First-principles data

Calculations on rock salt lithium fluoride (uniaxial strain ∥ [001]: -0.8%) with r2SCAN+D4 (remark: doubtful) yield a harmonic average of the effective mass of holes over crystal directions of 2.492 m0.
With LAK, we obtain for ordered Sn0.5Ge0.5 (space group Pmma, no. 51) (uniaxial strain ∥ [100]: +0.8%) (remark: doubtful) a near-Fermi-level density of states (DOS, window half-width ≈ 0.2 eV) of 0.059 states/eV per atom.
Calculations on ordered GaP0.875As0.125 (space group R3, no. 146) (-1% equibiaxial strain in (0001)) with SevenNet-l3i5 (machine-learned potential) yield a V/N of 19.3 Å3/atom.
With PBE+U, we obtain for CaNi2P2O8 (space group P-3, no. 147) a maximum local spin moment of 1.810 Bohr magnetons.
With r2SCAN meta-GGA, we obtain for Cu2GaAl3 (space group Pmmm) a near-Fermi-level density of states (DOS, window half-width ≈ 0.2 eV) of 0.297 states/eV per atom.
Calculations on NaAuTe (space group P63/mmc) (+0.5% uniaxial strain along [0001]) with DFT (PBE) (remark: without LO-TO splitting) yield a highest-frequency Γ mode without LO–TO splitting of 124 cm-1.
With PBE+D3(BJ), we obtain for ordered MoSe1.5Te0.5 (space group P3m1, no. 156) (uniaxial strain ∥ [0001]: -1.5%) a minimum optical phonon frequency ω_min at the Γ point (imaginary modes negative) of 34.12 cm-1.
Calculations on HfWO4 (space group P21, no. 4) (uniaxial strain ∥ [100]: +2.4%) with PET-OMAD-S (machine-learned potential) yield an energy relative to the unstrained structure of 3.610 meV atom⁻¹ and a stress along the uniaxial loading direction (positive for tension) of 4.582 GPa.